Formula	Symmetry	System	Theory	Remark	per-atom excess energy E_exc vs. bulk (0 K) [eV atom⁻¹]	Excess energy normalized by the nominal surface area at 0 K [J/m2]
tungsten	Im3̄m	suspended 1.04 nm diameter [110]-oriented nanowire, 24 atoms per unit cell	r2SCAN	not checked against measurements; magnetic here, unlike the bulk, perhaps spuriously	1.490	3.90